Computed values

Formula  Space group  Case  Method  Result  experiment
double perovskite Gd2MgTiO6  -  -  r²SCAN  B0 175 GPa  -
oxyapatite (Ca10O(PO4)6)  -  -  DD-r²SCANH  difference between the lowest direct and fundamental band gaps (E_dir − Eg) in DD-r2SCANH 0.00 eV  -
Y2Se3  Fddd  -  r²SCAN+rVV10  mean atomic volume 28.6 Å3/atom  -
H6 Hf1 Na2 O6  #148  orbitals: H Hf Na O  r²SCAN+rVV10  proportion of oxygen p states at the top of the valence band of a free-standing single layer 98 %; H s contribution to the monolayer conduction band minimum 24 %; Hf s contribution to the monolayer conduction band minimum 2 %; Hf d character at the conduction band minimum of the free-standing monolayer 0.0 %; Na s contribution to the monolayer conduction band minimum 26 %; O s contribution to the monolayer conduction band minimum 15 %  -
F1 Li4 N1  #125  -  DD-RSH-CAM  computed energy gap 4.16 eV  -
O6 Pd1 Ti2  #162  -  r²SCAN+rVV10  net magnetic moment μ 0.00 μB per atom  -
Li2NbV3O8  P4332  -  r²SCAN+U  ΔEf -2.62 eV per atom  -
Al1 Ga1 Ge2 Te2  #164  -  DD-RSH-CAM with spin-orbit coupling  offset of the lowest direct gap above the band gap calculated with DD-RSH-CAM 0.00 eV  -
CsGeBr2F  Cm  -  r²SCAN  rigidity modulus 5 GPa; elastic modulus (E) 13 GPa  -
selenium  #166  -  PBE  volumetric mass density 4.86 g/cm³; formation energy ΔEcp relative to the most competing phases 173 meV per atom; cohesion energy 2.46 eV per atom  Se (P3121): cohesive energy 54.3 kcal/mol; Se (hexagonal chains, P3121): density 4.81 g/cm³ (298 K)
Cs2ThI3Cl3  P3m1  -  r²SCAN  net magnetic moment μ 0.00 μB per atom  -
Sn3 Ta13  #202  -  PBE  rigidity modulus 67 GPa; elastic modulus (E) 178 GPa  -